Computed values

Within ωB97M-V/SMD//B3LYP-D4, the second transition state in the aqueous cleavage of the Ge-O bond of Ge(OH)3-OH by F⁻ (3 further explicit waters, etchant at 1 mol/L, associative path; at this point: Ge-O breaks and 2 H transfers) is found to have a Ge-O Wiberg bond order (bond to the leaving group) of 0.09, an intrinsic atomic orbital charge on the central Ge of 1.79 e and an intrinsic atomic orbital charge on the leaving O of -0.81 e. Within ωB97M-V/SMD//B3LYP-D4, the second intermediate of the Ge(OH)3–OGe(OH)3 cluster (modelling GeO2) during acid hydrolysis of its Ge–O bond with H3O⁺ in water (6 further explicit waters, etchant at 1 mol/L, associative path; at this point: adduct) is found to have a Ge-O Wiberg bond order (bond to the leaving group) of 0.46, an intrinsic atomic orbital charge on the central Ge of 1.75 e and an intrinsic atomic orbital charge on the leaving O of -0.81 e. the intermediate for Ge-O bond breaking in aqueous HF etching of SiGe (cluster model GeH(SiH3)2-OH) (3 further explicit waters, etchant at 1 mol/L, associative path; at this point: adduct) was studied in ωB97M-V/SMD//B3LYP-D4, where its Ge-O Wiberg bond order (bond to the leaving group) equals 0.16, its intrinsic atomic orbital charge on the central Ge equals 0.50 e, its intrinsic atomic orbital charge on the leaving O equals -0.76 e and its Ge-F Wiberg bond order (new bond) equals 0.47. Within ωB97M-V/SMD//B3LYP-D4, the third transition state in the aqueous cleavage of the Ge-O bond of Ge(OH)3-OSiH3 (a cluster model of SiGe's oxide) by H3PO4 (4 further explicit waters, etchant at 1 mol/L, associative path; at this point: Ge-O breaks) is found to have a Ge-O Wiberg bond order (bond to the leaving group) of 0.17, an intrinsic atomic orbital charge on the central Ge of 1.77 e and an intrinsic atomic orbital charge on the leaving O of -0.89 e. the second transition state in the aqueous cleavage of the Ge-O bond of GeH(GeH3)2-OH (a cluster model of germanium) by F⁻ (3 further explicit waters, etchant at 1 mol/L, associative path; at this point: Ge-O breaks and 2 H transfers) was studied in ωB97M-V/SMD//B3LYP-D4, where its Ge-O Wiberg bond order (bond to the leaving group) equals 0.15, its intrinsic atomic orbital charge on the central Ge equals 0.61 e and its intrinsic atomic orbital charge on the leaving O equals -0.76 e. Within ωB97M-V/SMD//B3LYP-D4, the second intermediate in the aqueous cleavage of the Ge-O bond of Ge(OH)3-OGe(OH)3 (a cluster model of GeO2) by HF (6 further explicit waters, etchant at 1 mol/L, associative path; at this point: adduct) is found to have a Ge-O Wiberg bond order (bond to the leaving group) of 0.40, an intrinsic atomic orbital charge on the central Ge of 1.78 e, an intrinsic atomic orbital charge on the leaving O of -0.81 e and a Ge-F Wiberg bond order (new bond) of 0.52. the first transition state (TS1) for OH⁻ attack on Ge(OGeH3)(OH)2-OGeH3 (a cluster representing GeO2) leading to Ge–O bond rupture in water (3 further explicit waters, etchant at 1 mol/L, associative path; at this point: Ge-O forms and H transfer) was studied in ωB97M-V/SMD//B3LYP-D4, where its Ge-O Wiberg bond order (bond to the leaving group) equals 0.71, its intrinsic atomic orbital charge on the central Ge equals 1.70 e, its intrinsic atomic orbital charge on the leaving O equals -0.93 e and its Ge-O Wiberg bond order (forming bond) equals 0.24. the fourth transition state in the aqueous cleavage of the Ge-O bond of Ge(OH)3-OSiH3 (a cluster model of SiGe's oxide) by water (2 further explicit waters, in pure water, associative path; at this point: Ge-O breaks) was studied in ωB97M-V/SMD//B3LYP-D4, where its Ge-O Wiberg bond order (bond to the leaving group) equals 0.16, its intrinsic atomic orbital charge on the central Ge equals 1.76 e and its intrinsic atomic orbital charge on the leaving O equals -0.88 e. the first transition state in the aqueous cleavage of the Ge-O bond of Ge(GeH3)(OH)2-OGeH3 (a cluster model of germanium's native oxide) by HF (3 further explicit waters, etchant at 1 mol/L, associative path; at this point: Ge-F forms) was studied in ωB97M-V/SMD//B3LYP-D4, where its Ge-O Wiberg bond order (bond to the leaving group) equals 0.76, its intrinsic atomic orbital charge on the central Ge equals 1.33 e, its intrinsic atomic orbital charge on the leaving O equals -0.95 e and its Ge-F Wiberg bond order (forming bond) equals 0.15. the first intermediate in the aqueous cleavage of the Ge-O bond of Ge(OH)F2-OSiH3 (a cluster model of SiGe's oxide) by HF2⁻ (3 further explicit waters, etchant at 1 mol/L, associative path; at this point: adduct) was studied in ωB97M-V/SMD//B3LYP-D4, where its Ge-O Wiberg bond order (bond to the leaving group) equals 0.67, its intrinsic atomic orbital charge on the central Ge equals 1.85 e and its intrinsic atomic orbital charge on the leaving O equals -0.97 e.